DFT results

Calculations on Y on Al's site next to Y on Al's site in α-Al2O3 (space group R-3c) (charge +1, spin 1/2, about C1 symmetry, nucleus: Al with 6 O at 1.80 to 2.01 Å, 1.97 Å from the atom with the most spin) with PBEsol on HSE06 geometries (remark: the isotropic part lacks core polarization) yield an isotropic ²⁷Al hyperfine coupling a of -12.4 MHz and an axial ²⁷Al hyperfine coupling b (A∥ = a + 2b) of -0.52 MHz.
With HSE06, we obtain for $\mathrm{Ta_{Al}}$ in AlN (charge -1, spin 3/2, about Cs symmetry, nucleus: Al with 4 N at 1.82 to 1.90 Å, 3.21 Å from the atom with the most spin, mean of 2 alike) (remark: sensitive to the k-mesh; the isotropic part lacks core polarization) an isotropic ²⁷Al hyperfine coupling a of 20.2 MHz and an axial ²⁷Al hyperfine coupling b (A∥ = a + 2b) of 0.99 MHz.